Simulation summary

* Sr2VNbO6 (space group C2/m), spins ferromagnetic: rev-vdW-DF2 (remark: doubtful) spin polarisation of the electronic states near the Fermi level 35.19 %, maximum atom-resolved spin moment 0.705 μ_B
* CoMn4Ta5 (space group P4/mmm): DFT (PBEsol) spin polarisation of the electronic states near the Fermi level 16.54 %, isotropic shear modulus μ (Hill approximation) 101.7 GPa, E_VRH 268.7 GPa, elastic modulus C11 449.2 GPa, elastic modulus C12 147.0 GPa, elastic modulus C13 160.9 GPa
* NTiY3 (space group Pm-3m): DFT (PBEsol) spin polarisation of the electronic states near the Fermi level 14.39 %
* Fe3Pd5Pt2 (space group P4/mmm): WC spin polarisation of the electronic states near the Fermi level -37.54 %, maximum atom-resolved spin moment 3.121 μ_B